| Compound | System | Method | Remark | Surface energy σ (mean of both faces) [J/m^2] | Energy above the bulk monoclinic (P21/c) polymorph [meV per cation] |
|---|---|---|---|---|---|
| isolated slab with 8 metal-atom layers built from bulk non-polar Pbcn Hf0.5Zr0.5O2 in the (111) orientation | indices defined for lattice constants 4.9, 5.7, 5.2 Å, hafnium and zirconium occupying alternate planes, nothing adsorbed | one-shot HSE06 on r2SCAN+rVV10 orbitals and geometries | not checked against measurements; it may have no barrier to the lower form; only metastable | 1.28 | 324.5 |